Simulation summary

PBEsol predicts that the neutral Ti vacancy (site 1 of 2) in Ti6C5F in C2/m (36 atoms per supercell, pure elements as reference) has an E_f of 6.55 eV.
HSE06 predicts that a neutral Sn vacancy (10-fold site) in Sr3In8Sn3 in C2/m (28-atom cell, from the pure elements) (remark: doubtful: it includes the strain energy of another functional's geometry) has an E_f of -0.16 eV.
r²SCAN+SOC gives a neutral Ge-on-Mo antisite in Nb3Mo3SnGe in R3 (32-atom cell, from the pure elements) (remark: doubtful: it includes the strain energy of another functional's geometry) an E_f of 1.65 eV.
PBEsol predicts that a neutral Ag antisite on the Rh site in calcium rhodium silver nitride (Ca2RhAgN) in P4/mmm (30 atoms per supercell, pure elements as reference) has an E_f of 1.73 eV.